formula & symmetry & system & theory & result \\
\hline
WCrNi6 & Pmm2 & +1% uniaxial strain along [010] & r2SCAN & net moment 0.00 μB/atom \\
MgHg$_{2}$SeTe$_{2}$ & Immm, orthorhombic & - & PBEsol & density of states within about 0.2 eV of the Fermi level 0.433 states/eV per atom \\
RuAuF6 & R-3m & - & SevenNet-0 (machine-learned potential) & volume 13.2 Å³/atom \\
ZnBiP & P3m1, trigonal & - & PBEsol & energy of formation 0.08 eV/atom \\